First-principles data

Task: estimate the hybrid DFT (HSE06) result for trigonal Ba1 Mn1 O6 Sn1 Sr1 (No. 156) (remark: doubtful: it includes the strain energy of another functional's geometry).
Answer: excess enthalpy over a mechanical mixture of P-3m1 Ba2MnSnO6 and P-3m1 Sr2MnSnO6 5.816 meV per atom